Calculations on a Sc–W defect pair (Sc<sub>Hf</sub>–W<sub>Hf</sub>) in monoclinic HfO<sub>2</sub> (charge 0, spin 1/2, about C1 symmetry, nucleus: Sc with 7 O at 2.05 to 2.31 Å, part of the defect, 3.26 Å from the atom with the most spin) with PBEsol on HSE06 geometries (remark: not checked against measurements) yield a nuclear quadrupole coupling constant of ⁴⁵Sc of -12.8 MHz.

With r²SCAN on HSE06 geometries, we obtain for a Sc–H defect pair (Sc<sub>Zr</sub>–H<sub>i</sub>) in monoclinic ZrO<sub>2</sub> (P2<sub>1</sub>/c) (charge -1, spin 1/2, about C1 symmetry, nucleus: Sc with 7 O at 2.09 to 2.23 Å and 1 H at 2.27 Å, part of the defect, 4.18 Å from the atom with the most spin) (remark: not checked against measurements; this charge is never the stable one) a nuclear quadrupole coupling constant of ⁴⁵Sc of 5.97 MHz.